formula & case & method & remark & result \\
\hline
hydroxylated monoclinic HfO2(001), with 7.6 bridging OH per nm² & Cl atom (in Cl3Hf; bonded to Hf; one of 2 alike) of the adsorbed product of the step O-H* + HfCl4 → O-HfCl3* + HCl, coverage 0.95 per nm² & PBEsol ΔSCF on r²SCAN+rVV10 geometries & its lab check passed, but had no case like this; the product may have lower forms & Cl 2p3/2 XPS peak position on a binding-energy scale zeroed at the adsorbate-free surface's vacuum level and calibrated with one measured line 203.36 eV \\
wurtzite GaN doped with 25% B on the cation sites & stress-free, one quasi-random Ga36B12N48 cell, single domain & LDA & not checked against measurements & e$_{33}$ 0.07 C m⁻²; e$_{31}$ -0.46 C m⁻²; e$_{15}$ -0.24 C m⁻²; e31,f -0.48 C m⁻² \\
the aqueous oxidation of the Ge-Si bond of GeH2(SiH3)-SiH3 (a cluster model of SiGe) by HO2⁻ & 3 further explicit waters, etchant at 1 mol/L, multistep oxidation & r²SCAN-D4/SMD//B3LYP-D4 & this method missed its lab check; the change with temperature is unreliable; ωB97M-V's barriers for Ge and SiGe are far above those from measured etch rates & log10 of the pseudo-first-order Eyring rate constant per bond in s⁻¹ at 80 °C and 1 mol/L etchant 6.4 \\
Sb substituting for one Pd atom at a depth of 4.5 Å in Pd(111) & - & rev-vdW-DF2 & - & height of the antimony atom over the uppermost atoms of the pristine surface -4.47 angstrom; off-center displacement of Sb 0.04 angstrom; shortest d(Sb–Pd) 2.77 angstrom; Sb Bader charge 0.80 e; maximum host-atom displacement 0.06 angstrom \\